| Crystal | Space group | Functional | Magnetic moment [μB per atom] |
|---|---|---|---|
| orthorhombic Ni8Ga2Al | Immm | r²SCAN | 0.18 |
| Gd2Cu2O2TeS | P4mm | r²SCAN | 0.00 |
| tetragonal ScMnAsO | P4/nmm | r²SCAN | 0.00 |
| orthorhombic BaLa2CrN4 | Cmcm | r²SCAN | 0.00 |
| orthorhombic Rb2LiTlBr5 | Cmc21 | r2SCAN+rVV10 | 0.00 |
| cubic TiCrRhAl | F-43m | r²SCAN | 0.50 |
| triclinic V2O3F2 | P-1 | r2SCAN+U | 0.29 |
| monoclinic NiV2S6 | C2/m | r2SCAN+rVV10 | 0.00 |
| cubic VMnFeRu | F-43m | r²SCAN | 0.00 |
| Y8Pd2Au | C2/m | r²SCAN | 0.07 |
| hexagonal ordered Sc2In0.5Al0.5 | P-6m2 | r²SCAN | 0.29 |
| IrH2Br6 | C2/c | r2SCAN+rVV10 | 0.00 |